First-principles data

| Formula | Space group | System | Functional | Remark | Surface formation energy [J/m²] |
|---|---|---|---|---|---|
| SrScAgSSe2(110) slab | Cmcm, No. 63 | 11.5 Å thick layer | HSE06 | - | 0.54 |
| HfNb2N(100) slab | P4/nmm, No. 129 | 8.1 Å thick layer | mBEEF | doubtful: it includes the strain energy of another functional's geometry | 2.25 |